formula & system & method & remark & shortest bond from adsorbate H to surface Si [Å] & shortest bond from adsorbate H to surface Nb [Å] \\
\hline
atomic H coadsorbed with a pre-existing C adlayer (5.9 atoms nm⁻²) on Si-terminated NbSi₂(101̄2) & 1.53 nm² of surface per periodic cell & rev-vdW-DF2 & the surface itself rearranges; the layer rearranges into a lower form than its reference; the layer has a lower arrangement that the search missed; the search may have missed a lower arrangement of the layer; the layer is metastable & 1.69 & 1.93 \\